Calculated properties

Formula  Space group  Method  Result
hexagonal Co$_3$Mg$_2$O$_8$  P6$_3$mc  r²SCAN+U  field gradient Vzz (Co) -12.6 ×10²¹ V/m²; field gradient's asymmetry (Co) 0.03; quadrupole coupling size (Co) 128 MHz; highest NQR line (Co) 27.5 MHz
monoclinic ScLuO$_2$I$_2$  C2/m  r²SCAN+SOC  valence spin splitting 0.00 meV; valence spin splitting coefficient α 0.00 eV Å; conduction spin splitting 0.00 meV; conduction spin splitting coefficient α 0.00 eV Å
rhombohedral ZrYPSe  R3m  DFT (r2SCAN)  wavelength (dip in reflectance) 440 nm; reflectance (dip in reflectance) 26 %
trigonal Mn$_2$AtCl$_3$  P-3m1  r²SCAN+U+rVV10  energy above hull 0.0 meV/atom; density 4.34 g/cm³; formation energy with spin-orbit coupling -1.317 eV/atom
La4Co2Cd3  P2/m  DFT (r2SCAN)  mean Bader charge (La) 1.17 e; mean Bader charge (Co) -0.98 e; mean Bader charge (Cd) -0.90 e
K3GeF7  P4/mbm  DFT (r2SCAN)  computed band gap 5.85 eV
C14H14N2O4S  P-1  r²SCAN+rVV10  distance to the next valence band 0.31 eV
tetragonal MoZrHf$_2$  P4/mmm  DFT (r2SCAN)  quadrupole coupling size (Zr) 9.06 MHz; highest NQR line (Zr) 2.72 MHz; field gradient Vzz (Mo) 6.31 ×10²¹ V/m²; field gradient's asymmetry (Mo) 0.00; quadrupole coupling size (Mo) 3.36 MHz; highest NQR line (Mo) 1.01 MHz
triclinic C$_{14}$H$_{10}$ClN$_3$O$_4$  P-1  r²SCAN+SOC  r2SCAN gap with the coupling 1.53 eV
monoclinic K$_3$SbCl$_7$  Cm  r²SCAN+rVV10  distance to the next valence band of its spin 0.72 eV
monoclinic FrAs$_2$  C2/m  r²SCAN+rVV10  mean Bader charge (Fr) 0.73 e; mean Bader charge (As) -0.37 e
monoclinic Bi$_5$O$_7$F  C2/m  r²SCAN+rVV10  electrons per atom (filled shells, F 2p) 5.7; band centre from the valence band top (filled shells, F 2p) -2.37 eV